PBEsol predicts that the (100) surface of HfPdCu [I4mm] (8.4 Å film) has an electron work function of 4.14 eV.

PBEsol predicts that a film with its surfaces parallel to the (0001) planes of Mg4PdAu2 (about 15 Å thick (on the ordered crystal's own axes)) has an electron work function of 3.50 eV.

PBEsol gives a film with its surfaces parallel to the (001) planes of Sr2TcO4 (about 13 Å thick, with Ca for the outermost Sr) an electron work function of 2.81 eV.

rev-vdW-DF2 gives a (100) slab of TiRhSi [Pnma] (9.3 Å film) an electron work function of 3.61 eV.